Calculated properties

crystal	symmetry	system	measured	theory	remark	result
Be2SiO4	I-42d, #122	temperature: 300	-	DFT-r2SCAN	-	lattice thermal conductivity along c at 300 K by the Boltzmann equation in r2SCAN 84.36 W/(m K); ratio of the lattice thermal conductivity to the linear expansion at 300 K in r2SCAN 22.33 MW/m
K3(O2)I	P4/mmm	-	-	BSE on r²SCAN	-	linear dichroism of the O K edge 16.15 Mb; depth of the O K edge's first peak under the conduction band by the Bethe-Salpeter equation 2.6 eV
HgTa2O6	Pbcn, #60	-	-	DFT-r2SCAN	-	formation energy -2.48 eV per atom
Y5AsTe4	I4/mmm, #139	-	-	r²SCAN+rVV10	-	spin polarisation of the current, negative for the minority spin 0.00 %; root-mean-square Fermi velocity 6.07 10⁵ m/s; lowest plasma frequency of any direction 1.55 eV; resistivity times mean free path 22.3 10⁻¹⁶ Ω m²; resistivity times mean free path, along the best axis 16.1 10⁻¹⁶ Ω m²; resistivity times mean free path, along the worst axis 97.9 10⁻¹⁶ Ω m²
Mg2Rh2B	Cmmm, #65	-	-	DFT-r2SCAN	-	magnetic moment 0.00 μB per atom
Mg2Cr3VO8	R-3m	-	-	r²SCAN+U	-	density 4.35 g/cm³; energy above competing phases 6 meV/atom
FeNi4Cu	C2/m, #12	-	-	DFT-PBEsol	-	phonon-limited resistivity at 300 K along the best direction 2.59 μΩ cm; mean spin polarisation of a current that phonons alone scatter 89 %; size of the mean spin polarisation of a current that phonons alone scatter 89 %; largest spin polarisation along any direction of a current that phonons alone scatter 93 %
CaLaO2	I4_1/amd, #141	-	-	DFT-r2SCAN	-	calculated band gap 0.00 eV
Li4ZnP2	R3m, #160	-	-	r²SCAN+rVV10, Reuss's bound at 300 K	-	Reuss bulk modulus at 300 K by r2SCAN 49.1 GPa
Li3Zr2TiRh3Sn2Ge	Imm2, #44	-	-	MPB, on r²SCAN+rVV10 with the gap of HSE06	-	least pitch of two waveguides at 1550 nm 767 nm
BiGaO3	R3c	(10-14) surface	-	DFT-r2SCAN	-	surface energy 0.99 J/m²
Ta7Ir6B8	P6/m	-	-	DFT-r2SCAN	-	volume 11.9 Å³ per atom
bcc Ta	-	-	shear modulus = 70.7 GPa, Young's modulus = 190 GPa (wire, 0.08 mm diameter)	DFT-r2SCAN	-	shear modulus 67 GPa; Young's modulus 181 GPa
Rb5Li4Mg6H7F14	Cmmm, #65	-	-	r²SCAN+rVV10	-	formation energy -2.45 eV per atom
Sc4O4Se3	Amm2, #38	-	-	r²SCAN's bands fitted to HSE06's (with spin-orbit coupling)	-	band gap of the bands used, in HSE06 with spin-orbit coupling, negative for an overlap 1.39 eV
CaY3Te4	Pm-3m, #221	-	-	r²SCAN+rVV10	-	width of the clear window above the lowest plasmon 0.00 eV; width of the hyperbolic range of photon energy 0.00 eV; chroma C* 38; lightness L* 38; redness a* 35; yellowness b* -16
Si2Te3	R-3m, #166	-	-	DFT-r2SCAN	-	width of the hyperbolic range of photon energy 0.15 eV; chroma C* 3; lightness L* 75; redness a* 0.00; yellowness b* -3; least plasma energy over polarisations 3.12 eV
SrPb2	Pnma, #62	-	-	DFT-r2SCAN	-	density 7.90 g/cm³; energy above competing phases 24 meV/atom; cohesive energy 3.00 eV/atom; states at Fermi level 0.02 per eV per atom
Pb3Ce4Zr3O20	Pmm2	(031) surface	-	DFT-r2SCAN	may be polar	surface energy 0.93 J/m²
Sc2Ge2O7	Fd-3m, #227	carriers: holes	-	DFT-HSE06	-	hole mass in HSE06, in the lightest direction 2.15 mₑ; hole mass in HSE06, in the heaviest direction 2.15 mₑ; density-of-states mass of the holes in HSE06 9.87 mₑ; assured density-of-states mass of the holes in HSE06 5.46 mₑ; complexity factor of the holes in HSE06 9.8; assured complexity factor of the holes in HSE06 4.6
SeS2	P-3m1, #164	-	-	HSE06+D3	without LO-TO splitting	highest zone-center phonon 366 cm⁻¹
scheelite CaWO4	-	-	-	DFT-HSE06	-	magnetic moment 0.00 μB per atom
Cu5S2Cl3	Cm, #8	-	-	DFT-r2SCAN	-	magnetic moment 0.00 μB per atom
ZrNb8	R-3, #148	(10-11) surface	-	DFT-r2SCAN	-	surface energy 2.27 J/m²
Ti2AuN	P6_3/mmc, #194	-	-	DFT-r2SCAN	-	formation energy -1.23 eV per atom
PbHfGeO5	P-1	-	-	DFT-r2SCAN	-	bulk modulus 84 GPa
ZnInAlO4	Cmcm, #63	-	-	DFT-HSE06	-	formation energy -2.09 eV per atom
CsSnSb	P6_3mc, #186	-	-	r²SCAN+rVV10	-	magnetic moment 0.00 μB per atom
MnV5O12	P2/c	-	-	HSE06, on the structure from r²SCAN+U, of the electrons alone, at long wavelengths	-	birefringence 0.458; refractive index 2.790
Sn2GeAs2	R-3m, #166	compare: mixture	-	RPBE	-	volume in RPBE 25.32 Å³ per atom; formation energy in RPBE 0.070 eV per atom
Cu2HgTiSe4	P-42m	temperature: 600, bands: hse06, carriers: holes, doping: 19	-	r²SCAN's bands fitted to HSE06's (with spin-orbit coupling)	-	band gap of the bands used, in HSE06 with spin-orbit coupling 1.78 eV
Zn9Ga4Te11	Pm, #6	-	-	DFT-r2SCAN	-	density 5.51 g/cm³; energy above competing phases 22 meV/atom; cohesive energy 2.54 eV/atom